Formula	System	Theory	Remark	¹⁷O quadrupolar coupling constant C_Q [MHz]
amorphous InGaZnO4 cooled from the melt at 3 K/ps	O atom (bonded to 1 Ga and 2 Zn; to 2 Ga and 2 Zn without the defect; 2.87 Å from the defect) at an O vacancy (charge +2; the missing O was bonded to 1 In, 1 Ga and 1 Zn; nearest metals Ga at 2.2 Å, In at 2.3 Å, Zn at 2.3 Å, Zn at 2.7 Å and Zn at 3.2 Å)	LAK on r2SCAN geometries	such values missed their lab check; a learned potential made the glass	-3.78